Calculated properties

Task: estimate the r2SCAN+rVV10 result for BaCu₂Sb₂Se₆ in P1̄, triclinic.
Answer: electron m* at 9° relative to the a axis 0.17 m_0, electron effective mass along a direction 8° from [001] 0.48 m_0 and electron effective mass at 2° from the normal to the ac plane 2.6 m_0

Q: What does r2SCAN+rVV10 give for CeS₃ in Cmcm, orthorhombic?
A: The electron mass parallel to the c-axis is 7.8 m_0 and the electron effective mass along the a axis is 21 m_0.

Task: estimate the r2SCAN+rVV10 result for NbIBr3 in Immm.
Answer: electron mass parallel to the c-axis 2.2 m_0, electron effective mass along the a axis 2.2 m_0 and electron effective mass along [010] 3.0 m_0

Task: estimate the r2SCAN+U result for Mn₉O₁₆Zn₃ in P4̄m2, tetragonal.
Answer: m_e* in the ab plane 1.0 m_0 and electron mass parallel to the c-axis 4.2 m_0